Computed values

Q: What does PBEsol+SOC give for CaFeBiHfO6 [R3] (remark: not the ground state; doubtful: it includes the strain energy of another functional's geometry)?
A: The formation energy referenced to the R3 phases of CaBi₂HfO₆ and CaFe₂HfO₆ is 10.32 meV/atom.